gaseous CoCp(CO)(PH3)⁻ (doublet, anion of: carbonyl(cyclopentadienyl)(phosphine)cobalt) was studied in ωB97X-D3(BJ), where its Hirshfeld atomic charge of Co equals -0.12 e, its total Hirshfeld charge of the cyclopentadienyl group equals -0.49 e, its charge on the carbonyl ligand from Hirshfeld population analysis equals -0.34 e, its Hirshfeld (stockholder) charge on the phosphane ligand equals -0.05 e, its Co Hirshfeld spin population equals 1.18 and its sum of Hirshfeld atomic spin populations over the Cp ligand equals 0.12.
Within r²SCAN+rVV10, the (10-10)-oriented 180° domain wall in Al0.750Lu0.250N with the wurtzite structure (zigzag inversion domain boundary (IDB*), single random configuration of 216 sites) (remark: not checked against measurements) is found to have a domain wall formation energy (DWE) of 148 mJ/m² and an average domain wall migration barrier per unit area for a one-step advance of a flat wall of 409 mJ/m².
dissociative electron capture by gaseous RuBr(CO)3 to give Ru(CO)3 + Br⁻ was studied in PBE0-D3(BJ)//ωB97X-D3(BJ) (remark: not checked against measurements), where its thermodynamic energy threshold E_thr at 0 K equals -0.20 eV.
Within rev-vdW-DF2//r²SCAN+rVV10, MoCl5 adsorbed on a full inhibitor layer of trimethylamine (bound by NMe3 → C3H8N* + ½ H2; 3.3 per nm²) on bare Mo(110) (1.54 nm² cell) (remark: not checked against measurements; the inhibitors move aside, over an unknown barrier) is found to have an energy change on adsorption of the intact molecule (negative if bound) of -3.99 eV.
Within binary-encounter-Bethe (BEB) theory on Hartree-Fock orbitals with an ωB97M-V threshold, gaseous RuO(OH) (name: hydroxooxoruthenium) (remark: not checked against measurements; Hartree-Fock's electronic state may differ from DFT's; a ground state's spin is unsure) is found to have a total electron-impact ionization cross section at 10 eV of 0.0746 Å², a total electron-impact ionization cross section at 12 eV of 0.247 Å², a total electron-impact ionization cross section at 15 eV of 0.989 Å², a total electron-impact ionization cross section at 20 eV of 2.63 Å², a total electron-impact ionization cross section at 30 eV of 5.05 Å² and a total electron-impact ionization cross section at 50 eV of 7.23 Å².
the reaction Al(CH3CH(CH2)CH3)3* → Al(CH3CH(CH2)CH3)2* + CH3CH(CH2)CH3* on Al-terminated θ-CuAl2(001) precovered with 21.9 Cu per nm² (surface cell area 1.83 nm²) was studied in harmonic transition-state theory on RPBE//rev-vdW-DF2 (remark: the layer has a lower arrangement that the search missed; the layer is metastable; may be too fast, as any rise to the separated fragments isn't counted), where its log10 of the forward rate constant in s⁻¹ at 200 °C equals 11.5, its log10 of the forward rate constant in s⁻¹ at 300 °C equals 11.8, its log10 of the forward rate constant in s⁻¹ at 400 °C equals 12.0 and its reactive sticking coefficient at 300 °C (log10) equals -7.6.
Within r²SCAN+rVV10//rev-vdW-DF2, *CH2C(CH2)CHO + *O → *CH2C(CH2)CO + *OH on Ru(0001) (remark: not checked against measurements) is found to have a reaction energy for separately adsorbed reactants and products of 0.56 eV.
S replacing Se (S_Se) in monoclinic diarsenic triselenide (C2/m, No. 12) (Wyckoff letter i, multiplicity 4, bonded to 3 As, mean bond length 2.64 Å) was studied in r²SCAN+rVV10 with HSE06 band edges (remark: a charge may not be stable; a further charge may be stable; this method missed its lab check), where its highest stable charge state equals 0.00 e and its lowest stable charge state q equals -2 e.
One impact of a neutral 25 eV Xe atom on MoS2 (monolayer) (normal impact, aim point at in-plane distances of 1.44 and 1.89 Å from two outermost-layer S atoms, sample at 0 K, depths referenced to the topmost host atom, negative outward) was studied in r²SCAN molecular dynamics (remark: one trajectory, not a mean), where its slab kinetic energy at 65.5 fs equals 4.38 eV, its slab kinetic energy at 108 fs equals 5.02 eV, its slab kinetic energy at 184.4 fs equals 8.29 eV, its slab kinetic energy at 205.6 fs equals 9.39 eV, its slab kinetic energy at 226.4 fs equals 11.29 eV and its slab kinetic energy at 265.9 fs equals 7.50 eV.
vapor-phase C2F5Br splitting into neutral CF2Br and CF3 fragments (parent molecule: bromopentafluoroethane) was studied in B2GP-PLYP-D3(BJ)//ωB97X-D3(BJ) (remark: not checked against measurements), where its bond dissociation energy at 0 K equals 3.79 eV.
gaseous IrF4 (name: iridium tetrafluoride) was studied in r²SCAN-D4//ωB97X-D3(BJ) (remark: not checked against measurements; a ground state's spin is unsure), where its AIE equals 11.61 eV.
Ag grain-boundary diffusion in fcc Au along the Σ5 (310)[001] symmetric tilt boundary was studied in RPBE (remark: the same calculation in r2SCAN missed its lab check), where its activation energy for diffusion along [001] (including any defect formation energy) equals 0.55 eV.